First-principles data

[rev-vdW-DF2] ordered Sn0.5Ge0.5S (space group Pmc2_1, no. 26): volume = 22.7 Å³ per atom
[DFT (PBEsol)] Cu2InGaO4 (space group Pmma), Hg substituting for Ga, 1 in 4 (remark: doubtful: the moment doesn't fit the electron count, so bands are partly filled on this k-mesh): net spin moment of the cell = 0.890 μB, largest spin moment on one atom = 0.074 μB
[DFT (PBEsol)] Ti2SiGe (space group P-6m2), (11-20) surface, 5.2 Å film: surface energy = 1.81 J/m²
[mBJ] Mg3ZnSe4 (space group P-43m): mean electron mass = 0.25 electron masses
[rSCAN] HfSiO4 (space group Cmmm, no. 65), (0 1 0) slab, 9.8 Å film: ionization potential = 7.10 eV
[hybrid DFT (HSE06)] HfTiN2F2 (space group Pm), H substituting for F (next to 2 Hf and 1 Ti), 1 in 8: computed widest gap near the Fermi level = 3.095 eV, computed gap between filled and empty levels = 3.095 eV
[DFT-LDA] CoNi2Fe (space group P4/mmm, no. 123): net moment = 1.38 μB per atom
[PET-MAD-S 1.6 (machine-learned potential)] Ru, (0001) slab, 10.6 Å film: surface energy = 2.75 J/m²
[r2SCAN+SOC] VWMoSi6 (space group Fmm2, no. 42) (remark: doubtful: it includes the strain energy of another functional's geometry): energy of formation = -0.38 eV per atom
[DFT (PBE)] WMoSeTe3 (space group P3m1), Bi substituting for Mo, 1 in 4 (remark: doubtful): net spin moment of the cell = 0.000 μB, largest spin moment on one atom = 0.000 μB
[DFT (PBE)] ordered BaSnHf0.5Zr1.5O6 (space group Cm, no. 8): energy of formation = -3.03 eV per atom
[DFT-LDA] MoSiC2 (space group P3m1, no. 156), (11-20) slab, 6.2 Å film: work function = 4.86 eV